First-principles data

* Bi2Th (P4/nmm): r2SCAN meta-GGA heat of formation -0.68 eV per atom
* RbKNa2Br4 (R-3m): r²SCAN+rVV10 heat of formation -1.87 eV per atom
* SrCaGa6 (Pmm2): r²SCAN+rVV10 heat of formation -0.52 eV per atom
* β-sodium azide: r2SCAN meta-GGA heat of formation -0.14 eV per atom; vs experiment: formation enthalpy = 21.71 kJ/mol (298 K)
* Cs2VOF5 (I4mm): GGA-PBEsol heat of formation -2.86 eV per atom
* La3Sr2N3H4 (I4/mmm): r2SCAN meta-GGA heat of formation -1.04 eV per atom
* Pr2Sn2O7 (praseodymium stannate) (Fd-3m): r2SCAN meta-GGA heat of formation -2.77 eV per atom
* NiP2S6 (P2): r²SCAN+rVV10 heat of formation -0.23 eV per atom
* Zr2O (Pnnm): r2SCAN meta-GGA heat of formation -1.97 eV per atom
* Na2KBO3 (Pmmn): r2SCAN meta-GGA heat of formation -2.15 eV per atom
* MgThH6 (R-3m): r²SCAN+rVV10 heat of formation -0.41 eV per atom
* BaTi2O5 (barium dititanate) (C2/m): r²SCAN+rVV10 heat of formation -3.45 eV per atom
* Li2MgBi (Fm-3m): r2SCAN meta-GGA heat of formation -0.35 eV per atom
* Ga25Na9N25 (P3m1): r2SCAN meta-GGA heat of formation -0.52 eV per atom
* SnCu7 (Fm-3m): r2SCAN meta-GGA heat of formation 0.06 eV per atom
* AlScSe3 (R3m): rev-vdW-DF2 heat of formation -1.29 eV per atom
* Sn5CdP4 (I4/m): GGA-PBEsol heat of formation 0.02 eV per atom
* PdCs2Cl2F4 (I4/mmm): r2SCAN meta-GGA heat of formation -2.04 eV per atom
* CuAsSe3 (P-31m): r2SCAN meta-GGA heat of formation -0.01 eV per atom
* Li6RbTe (P4/mmm): r²SCAN+rVV10 heat of formation -0.26 eV per atom
* Rb6OSe2 (P-3m1): r²SCAN+rVV10 heat of formation -1.23 eV per atom
* MoO3·H2O (P-1): r²SCAN+D4 heat of formation -1.63 eV per atom; vs experiment: formation enthalpy = -256.9 kcal/mol for H2MoO4 (298 K, white form)
* PdK2H5 (P4/mmm): r²SCAN+rVV10 heat of formation -0.29 eV per atom
* In4RbIBr4 (P4): r²SCAN+rVV10 heat of formation -0.90 eV per atom
* MgHoO3 (Pnma): r2SCAN meta-GGA heat of formation -2.93 eV per atom
* ZrIrSn (Pnma): r2SCAN meta-GGA heat of formation -0.76 eV per atom
* Sn3Ba4SiO12 (Im-3m): r2SCAN meta-GGA heat of formation -2.53 eV per atom
* RhO(OH) (rhodium oxyhydroxide) (R3m): r²SCAN+D4 heat of formation -0.99 eV per atom
* Pt2SrAs2 (P21/c): r2SCAN meta-GGA heat of formation -0.85 eV per atom
* AlNaCs2Cl6 (Fm-3m): r²SCAN+U heat of formation -2.10 eV per atom
* α-Hg3S2Cl2 (I213): r²SCAN+rVV10 heat of formation -0.56 eV per atom
* TaSr2N3 (Cmc21): r²SCAN+rVV10 heat of formation -1.38 eV per atom